Simulation summary

An O atom (bonded to 3 In; 3.15 Å from the defect) at an O vacancy (charge +2; the missing O was bonded to 1 In, 1 Ga and 1 Zn; nearest metals In at 1.9 Å, Zn at 2.0 Å, Ga at 2.5 Å, Ga at 3.1 Å and Ga at 3.3 Å) in amorphous phase of InGaZnO4 (270 K/ps quench) was studied in DFT-r2SCAN (remark: such values missed their lab check; a learned potential made the glass), where its C_Q(¹⁷O) equals 3.74 MHz and its electric-field-gradient (EFG) asymmetry η equals 0.88.